DFT results

| Compound | Space group | Case | measured | Method | Remark | Result |
|---|---|---|---|---|---|---|
| Sn6S | P-31c | - | - | GGA-PBEsol | doubtful: it includes the strain energy of another functional's geometry | E_f -0.11 eV/atom |
| Mn2PCl | Cm | +2.4% biaxial strain in the (001) plane | - | HSE | - | calculated E_gap 0.00 eV |
| In2Ag2GeS6 | Cc | +2.25% shear strain between [010] and [001] | unstrained In2Ag2GeS6 (monoclinic, Cc): band gap = 2.3 eV | GGA-PBEsol | - | calculated E_gap 0.73 eV |
| GaInSbAs | R3m | - | - | GGA-PBEsol | without LO-TO splitting | highest optical phonon frequency at Γ 240 cm^-1 |